Simulation summary

ZnBa2NAs(010) slab (P21/m), 6.2 Å thin film by DFT-r2SCAN → surface energy γ 0.9 J/m²
Ag5Cu3 (C2/m), (100) surface, 4.5 Å film by DFT-r2SCAN → surface energy γ 1.2 J/m²
MoZr2HfC4(11-20) slab (R3m), 8.1 Å thin film by DFT-r2SCAN → surface energy γ 3.1 J/m²
W3Ag (Immm), (010) surface, 4.4 Å film by EAM (force field) → surface energy γ 1.7 J/m²
Fe5C2 (C2/c), (001) surface, 7.3 Å film by DFT-PBEsol → surface energy γ 3.1 J/m²
AlY2(001) slab (Pnma), 9.4 Å thin film by mBEEF (remark: doubtful: it includes the strain energy of another functional's geometry) → surface energy γ 1.2 J/m²
BeZnS2 (Cm), (11-20) surface, 7.2 Å film by DFT-HSE06 → surface energy γ 0.4 J/m²
Al2CuAg2(10-11) slab (R-3m), 4.9 Å thin film by DFT-r2SCAN (remark: doubtful: the reference from which the result counts may be unsound) → surface energy γ 1.1 J/m²